According to SevenNet-0 (machine-learned potential), Co2Ni2InSnSb2 in Pmm2 has a formation energy of -0.1 eV per atom. At the vdW-DF2 level, Sr4RhPt in C2/c (remark: doubtful: it includes the strain energy of another functional's geometry) shows a formation energy of -0.7 eV per atom. At the OFR2 level, In2Ga2PSb3 in R-3m (remark: doubtful: it includes the strain energy of another functional's geometry) shows a formation energy of 0.0 eV per atom. At the r²SCAN level, InBiSe2 in R-3m shows a formation energy of -0.4 eV per atom. According to GGA-PBEsol, Be2Ge2PSb3 in C2 has a formation energy of 0.0 eV per atom. According to OFR2, ZrTa2Ir2Ga2 in R-3m (remark: doubtful: it includes the strain energy of another functional's geometry) has a formation energy of -0.6 eV per atom. According to r²SCAN, Nb4Rh4As3P in Pm has a formation energy of -0.7 eV per atom. According to r²SCAN, LaYCu2S2Te2 in Pc has a formation energy of -1.4 eV per atom.